Calculations on CoFeSb4 (No. 10) with r2SCAN + SOC yield an orbital moments (spins along [102], Fe) of 0.054 μB, an orbital moments (spins along [102], Co) of 0.063 μB and an orbital moments (spins along b, Fe) of 0.048 μB.

With r2SCAN + SOC, we obtain for TaFeO4 (No. 65) an orbital moments (spins along [1 0.12 0], Fe) of 0.015 μB and an orbital moments (spins along c, Fe) of 0.013 μB.

Calculations on Zn2YGdAs2O2 (No. 99) with r2SCAN + SOC yield an orbital moments (spins along c, Gd) of 0.018 μB and an orbital moments (spins along a, Gd) of 0.017 μB.

With r2SCAN + SOC, we obtain for WCrBaO6 (No. 5) an orbital moments (spins along [1 0 0.07], Cr) of -0.030 μB, an orbital moments (spins along [1 0 0.07], W) of -0.004 μB, an orbital moments (spins along [−0.04 0 1], Cr) of -0.017 μB and an orbital moments (spins along [−0.04 0 1], W) of -0.007 μB.